Computed values

## m-HfO2 (space group P21/c) with substitutional Ta at 12.5% of cation sites and N at 6.25% of anion sites, stress-free, one quasi-random Hf28Ta4O60N4 cell
r2SCAN+rVV10 results
remark: not checked against measurements
bulk modulus (Voigt–Reuss–Hill average): 215 GPa
Hill average of the shear modulus, μH: 107 GPa

## polar orthorhombic (Pca21) ZrO2 with In on 3.12% of the cation sites and Ta on 3.12% of the cation sites, stress-free, one quasi-random Zr30InTaO64 cell
LDA results
remark: not checked against measurements
bulk modulus (Voigt–Reuss–Hill average): 222 GPa
Hill average of the shear modulus, μH: 109 GPa